Simulation summary

- YZr4N4(110) surface (I4/m): r2SCAN+rVV10 workfunction 2.6 eV
- Sc6O5(131) surface (C2/m): r2SCAN meta-GGA workfunction 2.3 eV
- B2 ZrRu(110) surface (Pm-3m): r2SCAN meta-GGA workfunction 4.2 eV
- MnP-type nickel monosilicide(001) surface, non-spin-polarized: r2SCAN meta-GGA workfunction 4.5 eV [measured: NiSi (Pnma): work function 4.82 eV]
- tantalum heminitride(211) surface (P42/mnm): r2SCAN meta-GGA workfunction 3.7 eV
- HfAsTe(011) surface (Immm): r2SCAN+rVV10 workfunction 5.0 eV
- Mn3Al2B2 (Cmmm), (151) surface: r2SCAN meta-GGA workfunction 4.5 eV
- BaPdIn(011) surface (Pbcm): r2SCAN meta-GGA workfunction 2.8 eV
- Zr2TcAl3 (P63/mmc), (11-20) surface: r2SCAN meta-GGA workfunction 4.1 eV
- CoIr3(111) surface (Pm-3m): r2SCAN meta-GGA workfunction 5.3 eV
- VFeSi (P-62m), (140) surface: r2SCAN meta-GGA workfunction 4.4 eV
- RbIrAs(001) surface (P4/nmm): optB86b-vdW workfunction 2.6 eV
- Heusler Co2FeGe(331) surface (Fm-3m): r2SCAN meta-GGA workfunction 4.3 eV
- bcc chromium metal(321) surface: r2SCAN meta-GGA workfunction 4.1 eV [measured: Cr (Im-3m): work function 4.6 eV (clean surface)]
- Sc4Bi3(110) surface (I-43d): r2SCAN meta-GGA workfunction 3.3 eV
- Nb2Co3Ga (P63/mmc), (10-12) surface: r2SCAN meta-GGA workfunction 4.0 eV
- Ho2Ir2Zn(112) surface (Immm): r2SCAN meta-GGA workfunction 3.6 eV
- trigonal strontium digermanide(10-11) surface: r2SCAN+rVV10 workfunction 3.5 eV
- Zr8O3N2(101) surface (C2/m): r2SCAN meta-GGA workfunction 3.4 eV
- Ca6Pd5(011) surface (Immm): r2SCAN meta-GGA workfunction 2.7 eV
- Ag8Se (I4/mmm), (211) surface: r2SCAN meta-GGA workfunction 4.5 eV
- V6Fe7 (R-3m), (01-15) surface: r2SCAN meta-GGA workfunction 4.2 eV
- Y2Ta3Ge4(100) surface (P21/c): r2SCAN meta-GGA workfunction 4.2 eV
- WNi6Zn(112) surface (P4/mmm), non-spin-polarized: r2SCAN meta-GGA workfunction 5.1 eV
- Ni3Al15Ge4 (Im-3m), (321) surface, no spin: r2SCAN meta-GGA workfunction 4.4 eV
- Ca3Pt2Cu(101) surface (Pnma): r2SCAN meta-GGA workfunction 2.7 eV
- PrPd3Zn2(11-21) surface (P6/mmm): r2SCAN meta-GGA workfunction 4.0 eV
- Ni5Zn2Si(001) surface (I4/mmm), non-spin-polarized: r2SCAN meta-GGA workfunction 4.1 eV
- TiRhAs (Pnma), (112) surface: r2SCAN meta-GGA workfunction 4.4 eV
- Co3Al2Si(11-20) surface (P-3m1): r2SCAN meta-GGA workfunction 4.8 eV
- ZrNbP(001) surface (Pnma): r2SCAN meta-GGA workfunction 3.9 eV
- Pd8Se(301) surface (I4/mmm): r2SCAN meta-GGA workfunction 5.0 eV